First-principles data

r2SCAN meta-GGA predicts that an O-site vacancy complexed with an Y atom occupying an Al lattice site in corundum (Al2O3) (μ_tot(q = +2) = 0 μB, μ_tot(q = +1) = 1 μB, q = +2 in a metastable atomic configuration) (remark: this method missed its lab check) has a transition level above valence band (+2/+1) of 2.46 eV and a transition level below conduction band (+2/+1) of 4.69 eV.
r²SCAN+rVV10 with HSE06 band edges gives interstitial Cl in BiSbTe3 (P2/m) (an ordered alloy) (remark: an unsure finite-size correction; a lower state may be missing; spin-orbit coupling matters here, and is left out; this method missed its lab check) a transition level above valence band (+1/-1) of 0.22 eV and a transition level below conduction band (+1/-1) of 0.39 eV.